Computed values

[HISS] Fe3La2 (P-3m1), (10-10) slab, 3.5 Å thick film: work function = 3.23 eV